{"formula": "hydroxylated α-Al2O3(0001) surface with 15.3 bridging OH groups per nm²", "case": "surface O atom (bonded to 2 Al, and to V of the adsorbate; accepting an H bond from O; level with the adsorbate-free surface's top heavy atom) beside the adsorbed product of the step O-H* + VOCl3 → O-VOCl2* + HCl, at a coverage of 0.73/nm²", "xc": "r²SCAN+rVV10", "remark": "the product may have lower forms", "shortest O–Al bond length [Å]": 1.85, "d_max(O–Al) [Å]": 1.96, "surface–adsorbate O–V bond length [Å]": 1.79, "r(H···A) as hydrogen-bond acceptor from O–H [Å]": 2.28}